Calculated properties

| Formula | Symmetry | Method | σ$_{abs}$/V for a small spherical nanoparticle in water at λ = 400–700 nm [μm²/μm³] | σ$_{abs}$/V for a small spherical nanoparticle in water at λ = 700–1350 nm [μm²/μm³] |
|---|---|---|---|---|
| NiRh$_4$Ge$_2$ | R$\bar{3}$m | DFT-r2SCAN | 15 | 4.5 |
| Sr$_2$Mg$_4$Au$_3$Zn | P$\bar{4}$m2 | DFT-r2SCAN | 27 | 3.2 |
| TiWB$_3$ | Cmcm | DFT-r2SCAN | 14 | 4.6 |
| Li$_{13}$Si$_4$ | Pbam | DFT-r2SCAN | 13 | 6.5 |
| Y3CoGa3Sn2 | P-62m | DFT-r2SCAN | 10 | 3.9 |
| Zr$_2$Ag$_3$Au$_2$ | Cmmm | DFT-r2SCAN | 20 | 4.5 |
| Ba2PdPt4As3 | P-4m2 | DFT-r2SCAN | 19 | 8.2 |
| Ti$_5$Rh$_2$In$_4$ | Pbam | DFT-r2SCAN | 15 | 4.5 |
| Hf$_4$GaC$_2$As | P$\bar{6}$m2 | DFT-r2SCAN | 16 | 5.8 |
| Ti$_2$WPd | P4/mmm | DFT-r2SCAN | 12 | 3.7 |
| TiNbNi2 | P4/mmm | DFT-r2SCAN | 13 | 4.5 |
| HfTaCu2Ge4 | P4mm | DFT-r2SCAN | 11 | 3.2 |
| Mg$_2$Ni$_2$Ga | C2/c | DFT-r2SCAN | 17 | 4.6 |
| BaAu2SnSb | I-4m2 | r2SCAN+rVV10 | 23 | 4.3 |
| Sc$_3$Zn$_9$Ga$_2$ | Immm | DFT-r2SCAN | 14 | 5.2 |
| YbPtIn | P$\bar{6}$2m | DFT-r2SCAN | 22 | 5.5 |
| HoRu2Si2 | I4/mmm, no. 139 | DFT-r2SCAN | 18 | 8.3 |
| Sr$_3$Ni$_2$P$_3$ | Cmcm | DFT-r2SCAN | 18 | 5.9 |
| Ca$_2$Ag$_2$Si | C2/c | DFT-r2SCAN | 23 | 4.3 |
| Mg5Zn2Ga5 | C2/m | DFT-r2SCAN | 7.4 | 2.7 |
| Ba$_2$Ir$_3$InSn$_4$ | P$\bar{4}$m2 | DFT-r2SCAN | 25 | 6.3 |
| niobium digermanide | P6$_2$22 | DFT-r2SCAN | 7.6 | 3.1 |
| BaCuGe2 | R-3m | DFT-r2SCAN | 14 | 5.5 |
| Pt$_5$AuZn$_4$ | P4/mmm | DFT-r2SCAN | 20 | 5.2 |